DFT results

crystal, symmetry, theory, remark, formation energy per atom [eV/atom]
Zn5S2SeTe2, C2/m, r2SCAN meta-GGA, -, -0.45
TaW2S4, C2/m, PET-OMat-S (machine-learned potential), -, -0.56
Mg2CdZnSe4, R3m, MS-PBEl, -, -0.95
KHg2BSe2S2, Pmn21, PBEsol+D3(BJ), doubtful: it includes the strain energy of another functional's geometry, -0.45
ZrSi2C3, Imm2, HSE06 hybrid DFT, -, -0.10
Nb4AlC2As, P-6m2, rVV10, doubtful: it includes the strain energy of another functional's geometry, -0.53
Ir2InGa, P4/mmm, DFT (PBEsol), -, -0.24
Be2Si2PAs3, C2, DFT (PBEsol), -, -0.25
LaIr2B2, Fddd, DFT (PBEsol), -, -0.74
Ag2In2SeTe3, C2, LAK, doubtful: it includes the strain energy of another functional's geometry, -0.46
K5AuO2S, P4/mmm, r2SCAN meta-GGA, -, -1.21
Ge2Sn2S3Se, R3m, MS-PBEl, -, -0.20
Al3BP3Sb, Amm2, AM05, doubtful: it includes the strain energy of another functional's geometry, -0.24
LiB, P63/mmc, SOGGA, -, -0.08
ZnHg3TeSe3, Cm, PET-OMat-S (machine-learned potential), -, -0.29
Sc2AgC, R-3m, r2SCAN+SOC, -, -0.48
HfNb3AuIn, P1, DFT (PBEsol), -, -0.14
Ag10SiGe, Imm2, MS-B86bl, -, 0.07
Ba4Te3S, Pm-3m, PET-OMAD-S+D3(BJ) (machine-learned potential), -, -1.82
IrRhPt10, I4/mmm, r2SCAN+D3(BJ)-ATM+SOC, -, 0.01
NaLiZnSiSe4, Pc, PET-OMat-S (machine-learned potential), -, -0.81
Zn3Ga3SbAs2S3, Cm, r2SCAN meta-GGA, -, -0.62
Na2CdGeTe2Se2, C2, optPBE-vdW, -, -0.59
AgRu7, P4/mmm, AM05, -, 0.22
Li2SiSeS2, Cc, DFT-LDA, doubtful: it includes the strain energy of another functional's geometry, -1.07
YIr2Ga2, I4/mmm, HSE06 hybrid DFT, -, -0.86
Mg3TiRh4, R-3m, DFT (PBEsol), -, -0.61
Ta2VRh, P4/mmm, DFT-LDA, -, -0.30
Hg2Zn4SeTe5, P3m1, DFT (PBEsol), -, -0.32
MgLa2FeS6, R-3, HSE06 hybrid DFT, doubtful, -1.45
HfPdPb, F-43m, PET-OMat-S (machine-learned potential), -, -0.43
BaMg2AgZn, I4mm, SevenNet-l3i5 (machine-learned potential), -, -0.22